According to r2SCAN, the monoclinic U₂Ir(201) surface (C2/m) has a work function of 3.1 eV.